Computed values

Rb$_{2}$KLaCl$_{6}$ (P2$_{1}$/c, No. 14)
functional: r2SCAN+rVV10
cell volume per atom: 33.5 Å^3/atom

CsAsTeO6 (P312)
functional: r2SCAN meta-GGA
m$_{e}$* in the ab plane: 0.45 m₀
electron effective mass along [001]: 0.97 m₀

DyMo$_{6}$Se$_{8}$ (R$\bar{3}$, No. 148)
functional: r2SCAN meta-GGA
shortest Mo–Se distance: 2.52 Å
shortest Dy–Se distance: 2.80 Å

C$_{16}$H$_{12}$O$_{2}$S$_{2}$ (P2$_{1}$/c, No. 14)
functional: r2SCAN+rVV10
mean Bader atomic volume of carbon: 10.0 Å³
mean Bader atomic volume of hydrogen: 6.6 Å³
mean Bader atomic volume of oxygen: 14.1 Å³
mean Bader atomic volume of sulfur: 27.6 Å³